DFT results

crystal; theory; remark; result
Ag(001)/Pb-terminated PbTiO3(100) stack; r2SCAN+rVV10; this method failed a lab check: a work of adhesion's change between two substrates; "ideal work of separation 0.700 J/m²; work of adhesion (capped at twice the metal surface energy) 0.699 J/m²; contact angle θ 117 deg"
Ca2Ta2O7(110) [Fd-3m] on an InTaO4(110) [P2/c] substrate; r2SCAN+rVV10; -; "ideal work of separation 1.33 J/m²; shortest interatomic distance across the interface 1.99 Å; interfacial dipole -0.599 eV"
Li(100) [Im-3m] on a Nb6C5(11-1) [C2/m] substrate; r2SCAN+rVV10; -; "ideal work of separation 2.48 J/m²; shortest interatomic distance across the interface 2.03 Å; Φ(Li) − Φ(Nb6C5) -1.35 eV"
Ti9Se2(010) [Pbam] on a LaMg3(110) [Fm-3m] substrate; r2SCAN+rVV10; -; "ideal work of separation 1.89 J/m²; shortest interatomic distance across the interface 2.73 Å; Φ(Ti9Se2) − Φ(LaMg3) 0.419 eV"
Fm-3m ThN(100) on I-4 Cu2ZnSnS4(100); r2SCAN+rVV10; this method failed a lab check: work of separation; ideal work of separation 1.99 J/m²
Ta2Si(211) [I4/mcm] on a CoAl(110) [Pm-3m] substrate; r2SCAN+rVV10; -; "ideal work of separation 4.28 J/m²; shortest interatomic distance across the interface 2.11 Å; Φ(Ta2Si) − Φ(CoAl) -0.541 eV"
In(110) [I4/mmm] on a Pd(111) [Fm-3m] substrate; r2SCAN+rVV10; -; "ideal work of separation 3.15 J/m²; shortest interatomic distance across the interface 2.59 Å; Φ(In) − Φ(Pd) -1.18 eV"
Zr3GeO8(103) [I-42m] on a RuGa2(111) [Fddd] substrate; r2SCAN+rVV10; -; "ideal work of separation 1.90 J/m²; shortest interatomic distance across the interface 1.90 Å; interfacial dipole 0.278 eV"
PtSe2(0001) [P-3m1] on a BiOF(001) [P4/nmm] substrate; r2SCAN+rVV10; this method failed a lab check: work of separation; ideal work of separation 0.334 J/m²
C(0001) [P6_3/mmc] on a SnNb2O6(001) [C2/c] substrate; r2SCAN+rVV10; this method failed a lab check: work of separation; ideal work of separation 0.304 J/m²
KYS2(10-14) [R-3m] on a MoSe2(0001) [P6_3/mmc] substrate; r2SCAN+rVV10; -; "ideal work of separation 0.328 J/m²; shortest interatomic distance across the interface 3.45 Å; interfacial dipole -0.242 eV"
Ta2B(001) [I4/mcm] on a NiO(100) [Fm-3m] substrate; r2SCAN+rVV10; this method failed a lab check: work of separation; ideal work of separation 3.86 J/m²
Mg(10-10) [P6_3/mmc] on a RuO2(110) [P4_2/mnm] substrate; r2SCAN+rVV10; -; "ideal work of separation 3.34 J/m²; shortest interatomic distance across the interface 1.90 Å; Φ(Mg) − Φ(RuO2) -1.83 eV"
Ag(111)/Ga-terminated Ti2GaC(0001) stack; r2SCAN+rVV10; -; "ideal work of separation 2.26 J/m²; work of adhesion (capped at twice the metal surface energy) 2.26 J/m²; contact angle θ 34.7 deg; equilibrium interfacial distance d0 2.19 Å"
Ag(110) [Fm-3m] on a MgGeO3(010) [C2/c] substrate, coincidence cell 2; r2SCAN+rVV10; this method failed a lab check: work of separation; ideal work of separation 0.755 J/m²
Fm-3m HoAs(100) on I4mm BaSrTi2O6(110) [perovskite (100)]; r2SCAN+rVV10; this method failed a lab check: work of separation; ideal work of separation 2.03 J/m²